Simulation summary

[PET-OMAD-S (machine-learned potential)] TiMo [P21/m]: heat of formation = -0.11 eV/atom
[MACE-MPA-0 (machine-learned potential)] TaGaN₂ [P3m1, #156]: heat of formation = -0.47 eV/atom
[DFT-PBEsol] wurtzite CdTe [P63mc]: heat of formation = -0.36 eV/atom; vs lab value: CdTe (F-43m): formation enthalpy -92.5 kJ/mol (single crystal, 298 K)
[PET-OMat-S (machine-learned potential)] HfZr2TiN4 [P4/mmm]: heat of formation = -1.77 eV/atom
[PET-OMat-S (machine-learned potential)] ordered W₀.₅Mo₀.₅N [P3m1, #156]: heat of formation = -0.22 eV/atom
[DFT-PBEsol] GaAl₂N₂As [I4̄m2, #119]: heat of formation = -0.56 eV/atom
[PBEsol+SOC] ZrNbSi₂ [R3̄m, #166] (remark: doubtful: it includes the strain energy of another functional's geometry): heat of formation = -0.52 eV/atom
[PET-OMAD-S (machine-learned potential)] Re₃Ga [Pm3̄n, #223]: heat of formation = 0.22 eV/atom
[DFT-r2SCAN] C15 HfZn2 [Fd-3m]: heat of formation = -0.25 eV/atom
[MS2] CdBeSSe [R3m, #160]: heat of formation = -0.75 eV/atom
[DFT (LDA)] BaMg2BiAs [C2/m]: heat of formation = -0.80 eV/atom
[rSCAN] ordered Mg₀.₅Zn₀.₅Se [P3m1, #156]: heat of formation = -1.14 eV/atom
[DFT-PBEsol] Ag2Ga3 [P-3m1]: heat of formation = 0.05 eV/atom
[DFT-PBE] Mg3ZnSe4 [Cm]: heat of formation = -1.11 eV/atom
[DFT-PBEsol] WSi₃C₄ [P3m1, #156]: heat of formation = 0.02 eV/atom
[PET-OMAD-S (machine-learned potential)] YScAl₂N₄ [R3̄m, #166]: heat of formation = -1.52 eV/atom
[DFT-r2SCAN] CaNi₂Si₂ [I4/mmm, #139]: heat of formation = -0.65 eV/atom
[PET-OMAD-S+D3(BJ) (machine-learned potential)] aluminum antimonide [F4̄3m, #216]: heat of formation = -0.03 eV/atom; vs lab value: formation enthalpy -12.44 kcal/mol (sphalerite, 298 K, extrapolated from 800 K with constant ΔCp, solid-electrolyte emf)
[r2SCAN+SOC] TaMoN₂ [P6₃/mmc, #194]: heat of formation = -0.89 eV/atom
[DFT-PBEsol] Ni₃Sn₂Te₂ [R3̄m, #166]: heat of formation = -0.15 eV/atom
[PET-OMAD-S (machine-learned potential)] Au₂CuIn [P3m1, #156]: heat of formation = 0.06 eV/atom
[DFT-PBEsol] 2H-Si₀.₅Ge₀.₅: heat of formation = 0.03 eV/atom
[DFT-PBE] Hf₂NbC₂N [P3m1, #156]: heat of formation = -1.08 eV/atom
[rSCAN] NaN3 [R-3m], started as R3m (remark: doubtful: it includes the strain energy of another functional's geometry): heat of formation = -0.13 eV/atom; vs lab value: formation enthalpy 22 kJ/mol (298 K)
[PET-OMAD-S (machine-learned potential)] CdAlInSe₄ [I4̄, #82]: heat of formation = -0.65 eV/atom
[MACE-MPA-0 (machine-learned potential)] Li₆BiSb [Pmmn, #59], 2 + 2 superlattice: heat of formation = -0.59 eV/atom
[revPBE] TaVC₂ [P3̄m1, #164]: heat of formation = -0.26 eV/atom
[vdW-DF2] tetragonal thallium indium diselenide: heat of formation = -0.60 eV/atom
[DFT-PBEsol] LiISe₃ [P6₃, #173] (remark: doubtful): heat of formation = -0.30 eV/atom
[PET-OMat-S (machine-learned potential)] GaB₂As₂Sb [I4̄m2, #119]: heat of formation = 0.15 eV/atom
[optB88-vdW] wurtzite zinc selenide [P6₃mc, #186]: heat of formation = -0.67 eV/atom; vs lab value: ZnSe (F-43m): formation enthalpy -163 kJ/mol (298 K)
[DFT-PBEsol] TiNi₂B [Fm3̄m, #225]: heat of formation = -0.19 eV/atom